In₃PAsSb (P3m1, #156)
functional: PET-MAD-S 1.6 (machine-learned potential)
formation enthalpy: -0.3 eV per atom

BaPbZr2O6 (Pmm2)
functional: RPBE
remark: doubtful: it includes the strain energy of another functional's geometry
formation enthalpy: -2.7 eV per atom